Calculated properties

- reaction CCHCH2CO* + O* → CCHCHCO* + OH* on the Ru(0001) surface: harmonic transition-state theory on optB88-vdW//rev-vdW-DF2 (remark: the same calculation in rev-vdW-DF2 missed its lab check on barriers) log₁₀(k1/s⁻¹), forward step, per site with θ = 1 for each adsorbed reactant, T = 200 °C 0.6, log₁₀(k1/s⁻¹), forward step, per site with θ = 1 for each adsorbed reactant, T = 300 °C 2.8, log₁₀(k1/s⁻¹), forward step, per site with θ = 1 for each adsorbed reactant, T = 400 °C 4.4, log10 of the backward rate constant in site⁻¹ s⁻¹ at 300 °C and unit coverages 5.4
- Langmuir–Hinshelwood reaction HCl(a) + O(a) → OH(a) + Cl(a) on the Si-terminated (011) face of IrSi (Miller indices for b < a < c): harmonic transition-state theory on r2SCAN+rVV10//rev-vdW-DF2 (remark: the same calculation in rev-vdW-DF2 missed its lab check on barriers) log₁₀(k1/s⁻¹), forward step, per site with θ = 1 for each adsorbed reactant, T = 200 °C 11.5, log₁₀(k1/s⁻¹), forward step, per site with θ = 1 for each adsorbed reactant, T = 300 °C 11.8, log₁₀(k1/s⁻¹), forward step, per site with θ = 1 for each adsorbed reactant, T = 400 °C 12.0, log10 of the backward rate constant in site⁻¹ s⁻¹ at 300 °C and unit coverages -10.5
- H elimination from adsorbed cyclo[CH(SiH3)CHCHCHCH] to adsorbed cyclo[CH(SiH2)CHCHCHCH] plus adsorbed H on the Si-terminated Mo3Si(110) surface: harmonic transition-state theory on optB88-vdW//rev-vdW-DF2 (remark: the same calculation in rev-vdW-DF2 missed its lab check on barriers) log10 of the forward rate coefficient in s⁻¹ at 200 °C 11.3, log10 of the forward rate coefficient in s⁻¹ at 300 °C 11.7, log10 of the forward rate coefficient in s⁻¹ at 400 °C 12.0, log10 of the reactive sticking coefficient at 300 °C 0.0
- carbon-depositing step CH3C* → CH3* + C* on the (110) face of molybdenum: harmonic transition-state theory on optB88-vdW//rev-vdW-DF2 (remark: the same calculation in rev-vdW-DF2 missed its lab check on barriers) log10 of the forward rate coefficient in s⁻¹ at 200 °C -2.9, log10 of the forward rate coefficient in s⁻¹ at 300 °C -0.2, log10 of the forward rate coefficient in s⁻¹ at 400 °C 1.7, log10 of the backward rate constant in site⁻¹ s⁻¹ at 300 °C and unit coverages 0.0
- F transfer from adsorbed SiF2 to the Ni/Si-terminated NiSi(010) surface (unit cell with b < a < c) to give SiF* and F*: harmonic transition-state theory on r2SCAN+rVV10//rev-vdW-DF2 (remark: the same calculation in rev-vdW-DF2 missed its lab check on barriers) log10 of the forward rate coefficient in s⁻¹ at 200 °C 9.6, log10 of the forward rate coefficient in s⁻¹ at 300 °C 10.1, log10 of the forward rate coefficient in s⁻¹ at 400 °C 10.4, log10 of the backward rate constant in site⁻¹ s⁻¹ at 300 °C and unit coverages 6.4, log10 of the reactive sticking coefficient at 300 °C 0.0
- reaction Cu(hfac)(vtms)* → Cu(CF3C(O)CC(CF3)O)(vtms)* + H* on Al-terminated θ-CuAl2(001) precovered with 5.5 CH3 per nm², 1.83 nm² cell, hfac: hexafluoroacetylacetonate, vtms: vinyltrimethylsilane, SiC5H12: harmonic transition-state theory on rev-vdW-DF2 (remark: this method missed its lab check on clean surfaces' barriers; the surface itself rearranges; the layer rearranges into a higher form than its reference, and a lower one may exist; it may split as it lands; may be too fast, as any rise to the separated fragments isn't counted) log10 of the forward rate coefficient in s⁻¹ at 200 °C -6.8, log10 of the forward rate coefficient in s⁻¹ at 300 °C -3.2, log10 of the forward rate coefficient in s⁻¹ at 400 °C -0.7
- formation of MoH* and H2* from MoH2* and H* on the (001) facet of β-Mo2N terminated by both molybdenum and nitrogen: harmonic transition-state theory on optB88-vdW//rev-vdW-DF2 (remark: the same calculation in rev-vdW-DF2 missed its lab check on barriers) log₁₀(k1/s⁻¹), forward step, per site with θ = 1 for each adsorbed reactant, T = 200 °C 2.8, log₁₀(k1/s⁻¹), forward step, per site with θ = 1 for each adsorbed reactant, T = 300 °C 4.7, log₁₀(k1/s⁻¹), forward step, per site with θ = 1 for each adsorbed reactant, T = 400 °C 6.0, log10 of the backward rate constant in site⁻¹ s⁻¹ at 300 °C and unit coverages 12.4
- the reaction CC(O)CHC(C)O* → CHC(C)O* + CCO* on Rh(211) precovered with 5.6 O per nm², 1.07 nm² cell: harmonic transition-state theory on rev-vdW-DF2 (remark: this method missed its lab check on clean surfaces' barriers; the layer rearranges into a higher form than its reference, and a lower one may exist; the search may have missed a lower arrangement of the layer) log10 of the forward rate coefficient in s⁻¹ at 200 °C 3.9, log10 of the forward rate coefficient in s⁻¹ at 300 °C 5.6, log10 of the forward rate coefficient in s⁻¹ at 400 °C 6.8, log10 of the backward rate constant in site⁻¹ s⁻¹ at 300 °C and unit coverages 2.6
- the reaction SiBrCH3* → CH3* + SiBr* on Si-terminated C49-TiSi2(021) (axes a < c < b): harmonic transition-state theory on r2SCAN+rVV10//rev-vdW-DF2 (remark: the same calculation in rev-vdW-DF2 missed its lab check on barriers) log10 of the forward rate coefficient in s⁻¹ at 200 °C -0.9, log10 of the forward rate coefficient in s⁻¹ at 300 °C 1.5, log10 of the forward rate coefficient in s⁻¹ at 400 °C 3.2, log10 of the backward rate constant in site⁻¹ s⁻¹ at 300 °C and unit coverages -2.8
- dissociation of cyclo[CH(SiI3)CHCHCHCH]* into cyclo[CH(SiI2)CHCHCHCH]* and I* on the Ru/Si-terminated (110) slab of CsCl-type RuSi: harmonic transition-state theory on rev-vdW-DF2 (remark: this method missed its lab check on barriers) log10 of the forward rate coefficient in s⁻¹ at 200 °C 11.8, log10 of the forward rate coefficient in s⁻¹ at 300 °C 12.0, log10 of the forward rate coefficient in s⁻¹ at 400 °C 12.1, log10 of the backward rate constant in site⁻¹ s⁻¹ at 300 °C and unit coverages -5.9, log10 of the reactive sticking coefficient at 300 °C 0.0
- the reaction Si2H6* + Br* → SiH3SiH2* + HBr* on Si-terminated TaSi2(10-12): harmonic transition-state theory on rev-vdW-DF2 (remark: this method missed its lab check on barriers; an adsorbate has partly split) log₁₀(k1/s⁻¹), forward step, per site with θ = 1 for each adsorbed reactant, T = 200 °C -0.2, log₁₀(k1/s⁻¹), forward step, per site with θ = 1 for each adsorbed reactant, T = 300 °C 2.3, log₁₀(k1/s⁻¹), forward step, per site with θ = 1 for each adsorbed reactant, T = 400 °C 4.0
- reaction W(CH3C(CH2)(CH3)N)((CH3)3CN)* → W((CH3)3CN)* + CH3C(CH2)(CH3)N* on Si-terminated tetragonal WSi2(112): harmonic transition-state theory on optB88-vdW//rev-vdW-DF2 (remark: the same calculation in rev-vdW-DF2 missed its lab check on barriers; the saddle has no imaginary mode on a rigid slab) log10 of the forward rate coefficient in s⁻¹ at 200 °C -4.9, log10 of the forward rate coefficient in s⁻¹ at 300 °C -1.8, log10 of the forward rate coefficient in s⁻¹ at 400 °C 0.4, log10 of the backward rate constant in site⁻¹ s⁻¹ at 300 °C and unit coverages -0.1
- elementary step CH2C(O)CHCO* + * → CH2C(CH)O* + CO* on Ni(111): harmonic transition-state theory on optB88-vdW//rev-vdW-DF2 (remark: the same calculation in rev-vdW-DF2 missed its lab check on barriers) log10 of the forward rate coefficient in s⁻¹ at 200 °C 7.3, log10 of the forward rate coefficient in s⁻¹ at 300 °C 8.4, log10 of the forward rate coefficient in s⁻¹ at 400 °C 9.2, log10 of the backward rate constant in site⁻¹ s⁻¹ at 300 °C and unit coverages 3.5
- adsorbed Si3H8 + adsorbed I → adsorbed SiH3SiH2SiH2 + adsorbed HI on Si-terminated tetragonal MoSi2(112): harmonic transition-state theory on rev-vdW-DF2 (remark: this method missed its lab check on barriers) log₁₀(k1/s⁻¹), forward step, per site with θ = 1 for each adsorbed reactant, T = 200 °C 1.2, log₁₀(k1/s⁻¹), forward step, per site with θ = 1 for each adsorbed reactant, T = 300 °C 3.1, log₁₀(k1/s⁻¹), forward step, per site with θ = 1 for each adsorbed reactant, T = 400 °C 4.5, log10 of the backward rate constant in site⁻¹ s⁻¹ at 300 °C and unit coverages 8.4
- H-transfer step from adsorbed CCHCH2CHCCH2CH2CHO to the Ir(111) surface, CCHCH2CHCCH2CH2CHO* → CCHCH2CHCCH2CH2CO* + H*: harmonic transition-state theory on RPBE//rev-vdW-DF2 log10 of the forward rate coefficient in s⁻¹ at 200 °C 13.0, log10 of the forward rate coefficient in s⁻¹ at 300 °C 13.1, log10 of the forward rate coefficient in s⁻¹ at 400 °C 13.1, log10 of the backward rate constant in site⁻¹ s⁻¹ at 300 °C and unit coverages 3.7
- cleavage of iodine from surface-bound AlFI3, with AlFI2 and I both staying adsorbed, on Al3Ti(110) terminated by aluminum: harmonic transition-state theory on rev-vdW-DF2 (remark: this method missed its lab check on barriers) log10 of the forward rate coefficient in s⁻¹ at 200 °C 6.9, log10 of the forward rate coefficient in s⁻¹ at 300 °C 7.9, log10 of the forward rate coefficient in s⁻¹ at 400 °C 8.6, log10 of the backward rate constant in site⁻¹ s⁻¹ at 300 °C and unit coverages 0.1
- the reaction Al(N(CH3)2)Cl* → Al(N(CH3)2)* + Cl* on Al-terminated Al3Ta(110): harmonic transition-state theory on r2SCAN+rVV10//rev-vdW-DF2 (remark: the same calculation in rev-vdW-DF2 missed its lab check on barriers) log10 of the forward rate coefficient in s⁻¹ at 200 °C 3.3, log10 of the forward rate coefficient in s⁻¹ at 300 °C 4.9, log10 of the forward rate coefficient in s⁻¹ at 400 °C 6.0, log10 of the backward rate constant in site⁻¹ s⁻¹ at 300 °C and unit coverages 13.0
- surface reaction SiIN(C(CH3)(NCH3))(CH3)(ads) → SiN(C(CH3)(NCH3))(CH3)(ads) + I(ads) on RhSi(011) (MnP structure, Si termination, b < a < c): harmonic transition-state theory on RPBE//rev-vdW-DF2 log10 of the forward rate coefficient in s⁻¹ at 200 °C 11.3, log10 of the forward rate coefficient in s⁻¹ at 300 °C 11.6, log10 of the forward rate coefficient in s⁻¹ at 400 °C 11.8, log10 of the backward rate constant in site⁻¹ s⁻¹ at 300 °C and unit coverages 9.0
- CHOH* → HCO* + H* on Co/Si-terminated CoSi(100): harmonic transition-state theory on RPBE//rev-vdW-DF2 log10 of the forward rate coefficient in s⁻¹ at 200 °C 10.7, log10 of the forward rate coefficient in s⁻¹ at 300 °C 11.2, log10 of the forward rate coefficient in s⁻¹ at 400 °C 11.5, log10 of the backward rate constant in site⁻¹ s⁻¹ at 300 °C and unit coverages 6.6
- the reaction CH4* → CH3* + H* on Si-terminated TiSi(210) (axes b < c < a): harmonic transition-state theory on r2SCAN+rVV10//rev-vdW-DF2 (remark: the same calculation in rev-vdW-DF2 missed its lab check on barriers) log10 of the forward rate coefficient in s⁻¹ at 200 °C 0.8, log10 of the forward rate coefficient in s⁻¹ at 300 °C 2.7, log10 of the forward rate coefficient in s⁻¹ at 400 °C 4.1, log10 of the backward rate constant in site⁻¹ s⁻¹ at 300 °C and unit coverages 7.4, log10 of the reactive sticking coefficient at 300 °C -9.2
- reaction H2O* + Br* → HBr* + OH* on the W(110) surface: harmonic transition-state theory on optB88-vdW//rev-vdW-DF2 (remark: the same calculation in rev-vdW-DF2 missed its lab check on barriers) log₁₀(k1/s⁻¹), forward step, per site with θ = 1 for each adsorbed reactant, T = 200 °C 1.0, log₁₀(k1/s⁻¹), forward step, per site with θ = 1 for each adsorbed reactant, T = 300 °C 3.1, log₁₀(k1/s⁻¹), forward step, per site with θ = 1 for each adsorbed reactant, T = 400 °C 4.5, log10 of the backward rate constant in site⁻¹ s⁻¹ at 300 °C and unit coverages 12.0
- elementary step CH2NH* + * → CH2* + NH* on Cu(111): harmonic transition-state theory on RPBE//rev-vdW-DF2 log10 of the forward rate coefficient in s⁻¹ at 200 °C -7.4, log10 of the forward rate coefficient in s⁻¹ at 300 °C -4.1, log10 of the forward rate coefficient in s⁻¹ at 400 °C -1.8, log10 of the backward rate constant in site⁻¹ s⁻¹ at 300 °C and unit coverages 6.1, log10 of the reactive sticking coefficient at 300 °C -19.1
- H-transfer step from adsorbed Pt(CH2CHCH2) to the Pt(111) surface, Pt(CH2CHCH2)* → Pt(CH2CHCH)* + H*: harmonic transition-state theory on optB88-vdW//rev-vdW-DF2 (remark: the same calculation in rev-vdW-DF2 missed its lab check on barriers; the barrier may be too low, as DFT didn't follow the whole path) log10 of the forward rate coefficient in s⁻¹ at 200 °C 5.8, log10 of the forward rate coefficient in s⁻¹ at 300 °C 7.0, log10 of the forward rate coefficient in s⁻¹ at 400 °C 7.9, log10 of the backward rate constant in site⁻¹ s⁻¹ at 300 °C and unit coverages 9.0
- CH2NH2(ads) → CH2(ads) + NH2(ads) on δ-Ni2Si(100) with Ni termination, axes b < a < c: harmonic transition-state theory on r2SCAN+rVV10//rev-vdW-DF2 (remark: the same calculation in rev-vdW-DF2 missed its lab check on barriers) log10 of the forward rate coefficient in s⁻¹ at 200 °C 1.4, log10 of the forward rate coefficient in s⁻¹ at 300 °C 3.6, log10 of the forward rate coefficient in s⁻¹ at 400 °C 5.1, log10 of the backward rate constant in site⁻¹ s⁻¹ at 300 °C and unit coverages -0.2